PBEsol gives GdPdSb2 (P4/nmm) a lattice constant a of 4.387 Å, a lattice constant c of 9.499 Å, a density of 9.213 g/cm³, a mean distance to the nearest neighbour of 2.921 Å and a shortest distance between two atoms of 2.691 Å.